| Compound | Space group | Case | Functional | Remark | Result |
|---|---|---|---|---|---|
| gaseous BCl(OH2) | - | name: aquachloroboron | ωB97X-D3(BJ) | - | boron–chlorine distance 1.701 Å; boron–oxygen distance 3.327 Å; Cl-B-O bond angle 173 degrees |
| reaction [WOCl(OH)2(H2O)2] + Cl⁻ + H⁺ ⇌ [WOCl2(OH)(H2O)2] + H2O in aqueous solution | - | - | PBE0-D3(BJ)/SMD//B3LYP-D4 with 12 explicit outer waters | not checked against measurements, and ωB97M-V/SMD's mean absolute error on binding constants is 1.8 log units | common logarithm of the reaction equilibrium constant at 25 °C 1.7 |
| zinc-blende GaP | F-43m | Sn on P's site, charge -1, no free-carrier scattering, 1e20 defects/cm³ | HSE06 (partly with r²SCAN force constants) + T-matrix and Boltzmann transport | the same calculation in r2SCAN missed its lab check on dopants that give free carriers; the defect's scattering is probably a little low | average rate of phonon scattering by defects at 0.5 THz 0.019 ns⁻¹; average rate of phonon scattering by defects at 1 THz 0.40 ns⁻¹; average rate of phonon scattering by defects at 1.5 THz 4.1 ns⁻¹; average rate of phonon scattering by defects at 2 THz 72 ns⁻¹; average rate of phonon scattering by defects at 3 THz 80 ns⁻¹ |
| silicon (100)-(2×1) with a single hydrogen on each dimer atom | - | etch step (*Si)SiCl3 + Cl2(g) → *SiCl + SiCl4(g) (Cl2 breaking the last Si-Si back bond; once the site has reacted with 2 HCl), 1.18 nm² cell | rev-vdW-DF2//r²SCAN+rVV10 | not checked against measurements; a ligand bridges two atoms, which the equation doesn't show; other bonds change too | reaction energy from the separated reactants to the separated products -1.10 eV |